Computed values

clean Si(001)-2×1, reaction PH3(g) → PH2* + H* (dissociative adsorption; PH2 goes to the Si atom and H to the Ge atom) at the two atoms of one dimer (bare Si and bare Ge), 2.36 nm² cell
functional: RPBE//r2SCAN+rVV10
remark: r2SCAN+rVV10 missed its lab check on barriers
ΔE‡ (from the adsorbed state): 0.87 eV
saddle-point energy relative to the separated reactants: 0.12 eV
reverse activation energy: 1.36 eV

Mo (bcc) grain boundary (Σ3, twist, (110) plane) with Ta solute, 0.84 nm² per solute atom
functional: RPBE
remark: only its sign in r2SCAN was checked against measurements
Rice-Wang embrittlement energy per solute atom, signed negative for embrittlers and positive for cohesion enhancers, solute at its lowest-energy site on either fracture surface: -0.04 eV

amorphous Ga-Zn oxide (Ga:Zn = 2:1), O atom (bonded to 2 Ga and 1 Zn at 1.79 to 2.05 Å), defect-free, quenched sample 2
functional: r²SCAN
remark: such values missed their lab check; a learned potential made the glass
C_Q(¹⁷O): 4.97 MHz
EFG tensor asymmetry: 0.58

aqueous conversion of [Sn(NO3)(OH)3(H2O)2] (octahedral, singlet, ligand bound by 1 O) to [Sn(NO3)(OH)3(H2O)] (trigonal bipyramidal, singlet, ligand bound by 1 O), balanced by liquid water; ligand, in any protonation state: nitrate
functional: LC-ωPBE-D3(BJ)/SMD//B3LYP-D4 with no outer waters
remark: not checked against measurements
standard Gibbs energy difference (products − reactants) at 25 °C: 6.4 kJ mol⁻¹

reaction AlCpI2* → AlI2* + (Cp)* on Al/Co-terminated CoAl(110)
functional: harmonic transition-state theory on optB88-vdW//rev-vdW-DF2
remark: the same calculation in rev-vdW-DF2 missed its lab check on barriers; the barrier may be far too high, as the path may not begin at the reactant's lowest pose; only an estimate, as no saddle converged
base-10 logarithm of the reactive sticking coefficient at 300 °C: 0.0

Al self-diffusion along the Σ19 (331)[1-10] symmetric tilt grain boundary in fcc Al
functional: RPBE
remark: the same calculation in r2SCAN missed its lab check
Q = E_f + Em along [1-10] (E_f = 0 if no defect must form): 0.63 eV

cleavage of the Si–N bond of the silicon nitride cluster model Si(OH)2F-NHSiH3 by HF in aqueous solution, associative attack at 1 molar etchant, with 3 more water molecules included explicitly
functional: DLPNO-CCSD(T)/CBS//B3LYP-D4 plus ωB97M-V/SMD solvation
remark: this method missed its lab check; ωB97M-V's Si-N barriers are far below those from measured etch rates
Gibbs energy of activation at 25 °C taken as the largest increase from the reactants or any preceding minimum: 51.9 kJ mol⁻¹
decadic logarithm of the Eyring–Polanyi rate per bond in s⁻¹ at 25 °C with etchant at 1 mol dm⁻³: 3.7

gas-phase reaction CHCCHCHCHO → CHCHCCH + HCO
functional: optB88-vdW//PBE0-D3(BJ)
remark: not checked against measurements
ΔHr(T = 298 K): 405.2 kJ mol⁻¹

gaseous GeMe3(OtBu)⁺, doublet, cation of: (tert-butoxy)trimethylgermane
functional: ωB97X-D3(BJ)
germanium–carbon distance (centre to ligand): 1.928 angstrom
Ge-O internuclear distance: 1.969 angstrom
min ∠C-Ge-C: 115 degrees
largest C–Ge–C bond angle: 117 degrees
smallest carbon–germanium–oxygen angle: 97 degrees
largest C–Ge–O bond angle: 104 degrees

(101)-oriented alpha-cristobalite SiO2 with 4.9 Q3 Si-OH surface sites per nm², band of the twist of CH2 bonded to C and Si (mixed with the rock of CH3 bonded to C; the lower in wavenumber of 2 such; one mode per cell) at the reacting site after the step O-H* + Si(nPr)Cl3 → O-Si(nPr)Cl2* + HCl, simulation cell of 1.6 nm²
functional: r2SCAN+rVV10
remark: such values missed their lab check in r2SCAN+rVV10; the product may have lower forms
ω_harm: 1018 cm⁻¹

aqueous reaction Si(NH2)2F-NHSiH3 + OH⁻ (Si–N scission, SiN_x cluster model), associative attack at 1 molar etchant, with 2 more water molecules included explicitly
functional: r2SCAN-D4/SMD//B3LYP-D4
remark: this method missed its lab check; the change with temperature is unreliable; ωB97M-V's Si-N barriers are far below those from measured etch rates
decadic logarithm of the Eyring–Polanyi rate per bond in s⁻¹ at 80 °C with etchant at 1 mol dm⁻³: 4.5

GaSb, F on the Sb site (F_{Sb}), 1×10²⁰ cm⁻³ neutral defects, fluorine relaxed off-site into a vacancy–interstitial-like configuration
functional: HSE06 (partly with r2SCAN force constants) + T-matrix and Boltzmann transport
remark: the same calculation in r2SCAN missed its lab check; from a small supercell, whose images affect the defect strongly
lattice thermal conductivity κL at room temperature for a boundary mean free path of 20 nm: 3.04 W/mK
lattice thermal conductivity κL at room temperature for a boundary mean free path of 100 nm: 5.17 W/mK
lattice thermal conductivity κL at room temperature for a boundary mean free path of 1000 nm: 8.61 W/mK

polar orthorhombic (Pca21) Hf0.5Zr0.5O2 with Ge on 6.25% of the cation sites, (111) film at -2% biaxial strain, one quasi-random Hf15Zr15Ge2O64 cell, uniform polarization reversal through the tetragonal structure
functional: r²SCAN
remark: the same calculation in r2SCAN+rVV10 missed its lab check; the tetragonal structure is distorted; real films switch at far lower fields
intrinsic Ec from the steepest slope of the path (forward): 12.7 MV/cm
theoretical intrinsic coercivity from the steepest slope of the polarization-reversal path, backward: 8.4 MV/cm

W in Im-3m, #229, I interstitial (I_{i}), minimum-energy I site, 9 W in the coordination shell, with W dislodged from host lattice sites
functional: r²SCAN
I LVM energy (lowest of 3 modes, fixed host): 21 meV
second-lowest of the three local vibrational mode energies of I (host atoms fixed): 34 meV
energy of the highest of the three local vibrational modes of I in a frozen host lattice: 40 meV

surface reaction CH3CNCH2_ads → CH2CNCH2_ads + H_ads on RhAl(110), Al/Rh termination
functional: rev-vdW-DF2
r(C···H) of the scissile bond in the transition structure: 1.55 angstrom
absolute value of the transition-state imaginary frequency, frozen slab: 738 cm⁻¹
net Bader charge of the adsorbate at the transition state: -1.21 e
zero-point vibrational energy correction to the forward reaction barrier: -0.13 eV

gaseous Ga(tBu)3, name: tris(tert-butyl)gallium
functional: PBE0-D3(BJ)//ωB97X-D3(BJ)
VIE: 7.75 eV